Computed values

| compound | system | theory | remark | lowest of the three vibrational frequencies of P (host atoms fixed) [1/cm] | wavenumber ν̃ of the second highest of three localised phosphorus vibrations in a static lattice [1/cm] | wavenumber ν̃ of the highest of three localised phosphorus vibrations in a static lattice [1/cm] |
|---|---|---|---|---|---|---|
| atomic P on the Al-terminated θ-CuAl2(001) surface | 1.4 P atoms/nm², most stable site | rev-vdW-DF2 | - | 203 | 246 | 309 |
| subsurface P_i in W(110) | 1.8 P/nm², most stable site at a depth of 2.15–4.3 Å | rev-vdW-DF2 | - | 365 | 431 | 699 |
| subsurface P_i in Ir(111) | 1.7 P/nm², most stable site at a depth of 2.15–4.3 Å | rev-vdW-DF2 | a host atom moved far off its site | 300 | 321 | 499 |